## Zr2PdCu2 (space group #127)
r2SCAN results
resistivity times mean free path along worst axis: 18.3 ×10⁻¹⁶ Ω m²

## SrTiIr (space group #129)
r2SCAN results
resistivity times mean free path along worst axis: 56.2 ×10⁻¹⁶ Ω m²

## Nb3Fe8Rh (space group #156)
r2SCAN results
resistivity times mean free path along worst axis: 23.8 ×10⁻¹⁶ Ω m²
spin polarisation of current: 6 %

## Y2AlSi2 (space group #71)
r2SCAN results
resistivity times mean free path along worst axis: 26.1 ×10⁻¹⁶ Ω m²

## CaEu2MoO6 (space group P21/c)
r2SCAN results
resistivity times mean free path along worst axis: 367 ×10⁻¹⁶ Ω m²
spin polarisation of current: 100 %

## YCu2Sb2O4S2 (space group #139)
r²SCAN+rVV10 results
resistivity times mean free path along worst axis: 329 ×10⁻¹⁶ Ω m²

## LaRh5Ge2 (space group #71)
r2SCAN results
resistivity times mean free path along worst axis: 16.5 ×10⁻¹⁶ Ω m²

## La2MgZn5 (space group #63)
r2SCAN results
resistivity times mean free path along worst axis: 36.1 ×10⁻¹⁶ Ω m²

## Y3Zn8In (space group #160)
r2SCAN results
resistivity times mean free path along worst axis: 31.6 ×10⁻¹⁶ Ω m²

## ScCo2RuB (space group #123)
r2SCAN results
resistivity times mean free path along worst axis: 25.1 ×10⁻¹⁶ Ω m²
spin polarisation of current: -13 %

## Ni4Rh5 (space group #139)
r2SCAN results
resistivity times mean free path along worst axis: 8.90 ×10⁻¹⁶ Ω m²
spin polarisation of current: 36 %

## Y3CoIn (space group P-1)
r2SCAN results
resistivity times mean free path along worst axis: 73.8 ×10⁻¹⁶ Ω m²

## Ca4IrPt (space group #15)
r2SCAN results
resistivity times mean free path along worst axis: 41.7 ×10⁻¹⁶ Ω m²

## Ti3Pd4Zn4 (space group #71)
r2SCAN results
resistivity times mean free path along worst axis: 224 ×10⁻¹⁶ Ω m²

## TaNb3Se2 (space group #12)
r2SCAN results
resistivity times mean free path along worst axis: 32.2 ×10⁻¹⁶ Ω m²

## Co6Ni3Ir (space group #11)
r2SCAN results
resistivity times mean free path along worst axis: 17.0 ×10⁻¹⁶ Ω m²
spin polarisation of current: 69 %